compound; space group; method; computed E_gap [eV]
Pb3Mg2S5; I4/mmm; HSE; 1.2
AgSc₂CSn; P4/mmm; HSE; 0.0